Computed values

## Pnnm RuP2(101) on Pm-3m BaSnO3(100)
r2SCAN+rVV10 results
ideal work of separation: 2.29 J/m²
closest atomic contact across the interface: 1.64 Å
interface dipole: 0.501 eV